DFT results

[r²SCAN on r²SCAN+rVV10 geometries] fluorinated m-HfO2(-111) at a coverage of 18.3 F atoms nm⁻², surface Hf atom (bonded to 4 F and 4 O; 2.2 Å below the adsorbate-free surface's top heavy atom) beside intact adsorbed HCOOH, θ = 0.76 nm⁻² (remark: the surface is metastable, as it has a lower form; a bond of the surface opens): Bader charge of Hf (ground state) = 2.73 e, Bader charge of Hf (with the core hole, counting its charge) = 2.92 e
[r²SCAN] tantalum nitride (P-6m2, #187), WC-type phase, hydrostatic tensile preload held at 2 GPa, fully relaxed shear on the (0001) plane in the [1-100] direction, stress and strain zeroed after preloading: strain normal to the plane (at 1.4% shear strain) = 0.0 %, strain normal to the plane (at 3.5% shear strain) = 0.1 %, strain normal to the plane (at 7% shear strain) = 0.2 %, strain normal to the plane (at 10.5% shear strain) = 0.5 %, strain normal to the plane (at 12.2% shear strain) = 0.7 %, strain normal to the plane (at 14% shear strain) = 0.9 %
[harmonic transition-state theory on r²SCAN+rVV10//rev-vdW-DF2] C2H5* → C2H4* + H* on Co(0001) (remark: the same calculation in rev-vdW-DF2 missed its lab check on barriers): log10 of the forward rate constant in s⁻¹ (200 °C) = 10.8, log10 of the forward rate constant in s⁻¹ (300 °C) = 11.2, log10 of the forward rate constant in s⁻¹ (400 °C) = 11.4, log10 of the backward rate constant in s⁻¹ (300 °C, per site at unit coverages) = 8.3
[ωB97M(2) with measured sublimation enthalpies and rev-vdW-DF2's formation energy of the solid] reaction 21/10 [AlCl3]2(g) + TiI4(g) + 7/2 H2(g) → TiAl(s) + 14/5 AlCl2I(g) + 2/5 AlI3(g) + 7 HCl(g) (remark: the same calculation in ωB97M-V missed its lab check): reaction enthalpy at 298 K = 9.55 eV
[r²SCAN on HSE06 geometries] diamond cubic Si (Fd-3m), B on Si's site next to interstitial Si, charge 0, spin 1/2, about Cs symmetry, nucleus: Si with 4 Si at 2.34 to 2.35 Å, 3.48 Å from the atom with the most spin, mean of 2 alike (remark: this charge is never the stable one; the isotropic part lacks core polarization): isotropic ²⁹Si hyperfine coupling a = -26.6 MHz, axial ²⁹Si hyperfine coupling b (A∥ = a + 2b) = -3.11 MHz
[RPBE] S replacing Al at the coincidence interface between Al3Sc(111) and Ti(0001), A = 0.87 nm² per solute, coincidence lattice of 1:4 surface meshes, azimuthal rotation 0°, Ti strained by -1.6% and -1.6% (remark: not checked against measurements; an idealized interface, with no sites tried inside the Ti): segregation energy from a substitutional site in bulk Al3Sc (negative if bound) (most stable site) = -1.17 eV
[r²SCAN] amorphous phase of InGaZnO4 (270 K/ps quench), H on metal at an O vacancy holding two H (charge 0) (remark: such values missed their lab check, which had only other elements; a learned potential made the glass; some sites include a lasting rearrangement of the glass): size of the quadrupole coupling C_Q of ²H (mean over 16 sites) = 0.069 MHz, size of the quadrupole coupling C_Q of ²H (lowest of 16 sites) = 0.037 MHz, size of the quadrupole coupling C_Q of ²H (highest of 16 sites) = 0.102 MHz, scatter (1σ) of the size of the quadrupole coupling C_Q of ²H (over 16 sites) = 0.015 MHz, size of the quadrupole coupling C_Q of ²H (mean over the 4 sites where it's bonded to 1 Ga and 1 Zn) = 0.072 MHz, size of the quadrupole coupling C_Q of ²H (mean over the 3 sites where it's bonded to 1 In and 1 Ga) = 0.076 MHz
[HSE06 at r²SCAN's lattice] HZO (Pc, #7), H_i–O_i center, polar orthorhombic phase, Hf and Zr in alternate (001) planes, charge -1, at a 3-fold site of O, C1 symmetry, local vibrational mode: the 3rd highest of 3 found about its light atoms, a bend or wag of H across its bond to O (remark: further local modes may be missing): harmonic wavenumber = 920 cm-1
[harmonic transition-state theory on optB88-vdW//rev-vdW-DF2] conversion of adsorbed WOF4 and adsorbed SiI3 into adsorbed WOF3 and adsorbed SiFI3 on Si-terminated tetragonal WSi2(112) (remark: the same calculation in rev-vdW-DF2 missed its lab check on barriers; further bonds break past the saddle): log10 of the forward rate constant in s⁻¹ (200 °C, per site at unit coverages) = 8.4, log10 of the forward rate constant in s⁻¹ (300 °C, per site at unit coverages) = 9.2, log10 of the forward rate constant in s⁻¹ (400 °C, per site at unit coverages) = 9.8, log10 of the backward rate constant in s⁻¹ (300 °C, per site at unit coverages) = 2.7
[CCSD(T)//ωB97X-D3(BJ)] the gas-phase dissociative electron attachment e⁻ + CF2=CH → CF2⁻ + CH, parent molecule: 2,2-difluorovinyl radical (remark: not checked against measurements): thermochemical threshold energy at 0 K = 4.65 eV
[PBE0-D3(BJ)//ωB97X-D3(BJ)] gaseous Ru(CO)3(py), name: tricarbonyl(pyridine)ruthenium (remark: not checked against measurements): vertical ionization energy = 7.31 eV, adiabatic ionization energy = 6.42 eV, vertical electron affinity = 0.78 eV, adiabatic electron affinity = 1.12 eV, anion vertical detachment energy = 1.31 eV
[r²SCAN+rVV10] densified glassy SiO2, reaction Si-O + HF → Si-F + H-O of one molecule with one Si-O bond, one 1.62 Å bond taken as typical, in a 139° Si–O–Si linkage with 4 O on the attacked Si and 2 Si on the leaving-group O, on reaching the transition state (remark: the glass is a bond-switching model; the attacked bond doesn't fully break): distance from the attacked Si to the leaving O = 1.79 Å, distance from the attacked Si to the molecule's F = 2.01 Å, distance from the molecule's F to the transferred H = 1.31 Å, distance from the leaving O to the transferred H = 1.07 Å